DFT results

rev-vdW-DF2 predicts that H(ads) on bare Nb(110), atomic adsorption (coverage of 0.81 nm⁻²) has a minimum H-Nb distance between adsorbate H and surface Nb of 2.04 Å.
ωB97M-V/SMD//B3LYP-D4 predicts that the second TS of Si-N bond scission by NH<sub>3</sub> in aqueous solution (Si(NH<sub>2</sub>)<sub>2</sub>(OH)-NHSiH<sub>3</sub> cluster model of silicon nitride) (3 further explicit waters, etchant at 1 mol/L, associative path; at this point: H transfer) has a Wiberg bond index of the Si–N bond to the leaving group of 0.50, a partial charge on the central Si from IAO population analysis of 1.72 e and an IAO atomic charge on the departing N atom of -1.02 e.